DFT results

r2SCAN meta-GGA run on lead zirconate titanate 50/50 (R3m), Sb_{Ti} defect (remark: this charge state isn't settled) finished: Q_Bader(Sb), q = +1 = 3.15 e, Q_Bader(Sb), q = -1 = 2.07 e
rev-vdW-DF2 run on adsorbed PF3 on Rh(111) with preadsorbed N at 6.0 atoms/nm², slab cell with a surface area of 1.01 nm² (remark: the layer rearranges into a lower form than its reference) finished: net Bader charge of the adsorbate = 0.14 e, change in work function due to adsorption = -0.09 eV, highest unscaled harmonic adsorbate frequency ω_max = 849 1/cm
ωB97X-D3(BJ) run on gaseous MoF2Cl⁻, quintet, anion of: chlorodifluoromolybdenum finished: q_Hirshfeld(Mo) = 0.30 e, charge on each fluorine atom by Hirshfeld partitioning = -0.42 e, q_Hirshfeld(Cl) = -0.46 e, Hirshfeld spin on Mo = 3.64, spin population (Hirshfeld) of each fluorine atom = 0.12, Hirshfeld spin on Cl = 0.12
r²SCAN with semicore states run on amorphous In-Zn-O with In:Zn = 1:3, Zn atom (bonded to 4 O at 1.93 to 2.06 Å), pristine, quenched model 2 (remark: such values missed their lab check; a learned potential made the glass) finished: ⁶⁷Zn quadrupole coupling constant (C_Q) = 13.6 MHz
r2SCAN meta-GGA run on hafnium at the Σ5 (310)[001] symmetric tilt grain boundary in fcc copper, solute concentration at the boundary of 1 atom/0.81 nm² (remark: only its sign was checked against measurements) finished: change in Griffith work of interfacial separation per solute atom (Rice-Wang, negative if embrittling), solute kept at the site where cleavage finds it = 1.53 eV, change in the Griffith work of interfacial separation due to the solute (solute left at the site where cleavage finds it) = 0.30 J m-2
r2SCAN meta-GGA run on amorphous In-Ga-Zn oxide (In:Ga:Zn = 3:1:1), O atom (bonded to 4 In; 3.05 Å from the defect) at an O vacancy holding one H (charge -1; as H on metal; the missing O was bonded to 3 In; nearest metals In at 1.8 Å, In at 1.9 Å, In at 2.1 Å, Ga at 3.5 Å and In at 3.7 Å) (remark: not checked against measurements; a learned potential made the glass; it may ionize in a larger cell; metals trap two of the electrons, and in HSE06 such forms are almost never as stable as charge +1; without the cell's charged background, about 0.2 eV higher per unit of positive charge; with the core hole its sign may differ) finished: O 1s binding energy shift in the initial-state approximation, relative to the O mean in the pristine film = 0.34 eV, O 1s BE shift (initial state only, same atom, defective minus pristine) = 0.07 eV
r2SCAN meta-GGA run on reduced-density amorphous InGaZnO4 (ρ = 5.53 g cm⁻³), O atom (bonded to 1 In, 1 Ga and 1 Zn at 1.89 to 2.16 Å), pristine, quenched model 2 (remark: such values missed their lab check; a learned potential made the glass) finished: ¹⁷O QCC (C_Q) = 4.19 MHz, η (EFG) = 0.67
RPBE//rev-vdW-DF2 run on the reaction AlH2(Me-amd)* → AlH(Me-amd)* + H* on Ir(111), Me-amd: N,N'-dimethylacetamidinate (remark: a bond is so stretched that an adsorbate may be little more than its pieces) finished: transition-state energy relative to the adsorbed reactant = 0.12 eV
ωB97M-V//ωB97X-D3(BJ) run on the gas-phase dissociative electron attachment e⁻ + nHexNH2 → CH3CH2CH2CH2CH2CHNH2 + H⁻, parent molecule: hexylamine (remark: not checked against measurements) finished: thermochemical threshold at 0 K = 3.10 eV
r²SCAN+rVV10 run on w-BeO:Mg with Mg at 41.7% of cation sites, relaxed lattice parameters and positions (zero stress), one Be28Mg20O48 SQS, no configurational averaging (remark: not checked against measurements) finished: lattice parameter a = 2.967 Å, lattice constant c = 4.580 Å
binary-encounter-Bethe (BEB) theory on Hartree-Fock orbitals with an ωB97M-V threshold run on gaseous GeHI2, name: diiodogermyl radical (remark: not checked against measurements) finished: σ_max (total electron-impact ionization) = 14.3 Å², energy of the electron-impact ionisation cross-section maximum = 54 eV
rev-vdW-DF2//r²SCAN+rVV10 run on hydroxylated α-Al2O3(0001) with 15.3 bridge-bonded OH per nm², in which 0.7 OH per nm² have been substituted by F, 1.37 nm² slab cell finished: surface-modification-induced change in vacuum level relative to the electrostatic potential at the slab center = 0.14 eV